DFT results

* Ge2Bi2S5 (space group P-3m1), -1.2% biaxial strain in the (0001) plane: rev-vdW-DF2 median energy of the optical transitions 2.625 eV, energy relative to the unstrained cell 2.415 meV/atom, mean in-plane stress, positive in tension -1.300 GPa
* stannite CZSiS (space group I-42m, tetragonal), +1.6% biaxial strain in the (110) plane: LDA median energy of the optical transitions 5.117 eV
* Mg2Zn2SSe3 (space group P-42_1m, tetragonal): PBEsol median energy of the optical transitions 5.694 eV
* Ba2Bi2O7 (space group C2/m, monoclinic): MS2 median energy of the optical transitions 5.880 eV
* TiSeS4 (space group P2/m, monoclinic), -1.2% biaxial strain in the (100) plane: rev-vdW-DF2 median energy of the optical transitions 2.011 eV, energy relative to the unstrained cell 3.128 meV/atom, mean in-plane stress, positive in tension -1.966 GPa
* AuSbS2 (space group Pnma, orthorhombic): rev-vdW-DF2 median energy of the optical transitions 2.801 eV
* HfTa2WO10 (space group P4, tetragonal), at 10 GPa: MS-PBEl median energy of the optical transitions 7.678 eV
* BaZrV2O8 (space group P-3m1, trigonal): r2SCAN median energy of the optical transitions 7.075 eV
* Sr2SnPtO6 (space group Fm-3m, cubic): EV93 median energy of the optical transitions 5.987 eV
* ScAl3N4 (space group Amm2, orthorhombic), Amm2 order: PBEsol median energy of the optical transitions 6.907 eV
* Hf2PtS6 (space group R-3), at 2 GPa: OFR2 median energy of the optical transitions 3.369 eV
* zinc-blende MgSe (space group F-43m): mTASK median energy of the optical transitions 9.374 eV
* Mg2FeH6 (dimagnesium iron hexahydride) (space group Fm-3m, cubic): optPBE-vdW median energy of the optical transitions 6.849 eV
* Ba3GeTe4 (space group P4/mmm, tetragonal): B3LYP median energy of the optical transitions 3.944 eV
* In3Al2P3Sb2 (space group Imm2, orthorhombic): PBEsol median energy of the optical transitions 3.657 eV
* CaTiP2O8 (space group C2/m, monoclinic), +2.4% biaxial strain in the (100) plane: r2SCAN median energy of the optical transitions 9.074 eV, energy relative to the unstrained cell 8.043 meV/atom, mean in-plane stress, positive in tension 4.619 GPa
* CN6O (space group Pnma, orthorhombic): r2SCAN+D3(BJ) median energy of the optical transitions 6.765 eV
* chalcopyrite silver selenogallate: r2SCAN median energy of the optical transitions 4.839 eV
* BaSr3O8 (space group Pmm2, orthorhombic): TASK median energy of the optical transitions 11.73 eV
* Sr2HfPtO6 (space group Fm-3m, cubic), at 10 GPa: HSE06+BSE median energy of the optical transitions 7.648 eV
* κ-aluminum(III) oxide: r2SCAN median energy of the optical transitions 14.00 eV
* ZnGeP2 (zinc germanium diphosphide) (space group Fdd2, orthorhombic): EV93 median energy of the optical transitions 4.401 eV
* BaAu2SiS3Se (space group P1, triclinic): PBEsol median energy of the optical transitions 4.747 eV
* Ag3PO4 (space group P-43n): BEEF-vdW median energy of the optical transitions 7.045 eV